Computed values

1. AlN, titanium on the aluminum site paired with silicon on the aluminum site, charge +1, spin 1/2, about C1 symmetry, nucleus: Al with 4 N at 1.88 to 1.90 Å, 3.02 Å from the atom with the most spin: HSE (remark: the isotropic part lacks core polarization) smallest-magnitude principal value of the ²⁷Al hyperfine tensor 13.7 MHz, ²⁷Al principal hyperfine constant A$_{ii}$ (middle in magnitude) 14.4 MHz, largest-magnitude principal component of A(²⁷Al) 16.3 MHz